compound & functional & remark & result \\
\hline
a single H adatom on Ag(110) & transition-state theory on PBEsol with r²SCAN+rVV10's prefactor & the same calculation in r2SCAN+rVV10 missed its lab check on barriers & hopping rate per path in the easiest direction at 25 °C 1e+11 s⁻¹; hopping rate per path in the easiest direction at 100 °C 2.7e+11 s⁻¹ \\
adsorbed Na monomer on ML 1T-HfS2 & transition-state theory on r²SCAN+rVV10 & this method missed its lab check on barriers; may depend on the cell and k-mesh; only a scale, as the barrier is under 3 kT & hopping rate per path in the easiest direction at 400 °C 2.6e+11 s⁻¹ \\